Computed values

At the LDA level, a neutral Se vacancy (next to 3 Mo) in TaMoSe4 (P-6m2) (24-atom cell) shows a density of states N(E) averaged over approximately E_F ± 0.4 eV of 0.495 states/eV per atom.